Q: What does HSEsol give for chalcopyrite GaCuS<sub>2</sub>?
A: The calculated band gap E<sub>g</sub> is 1.89 eV.
In experiments on GaCuS2 (I-42d), the band gap is 2.4 eV (chalcopyrite, direct).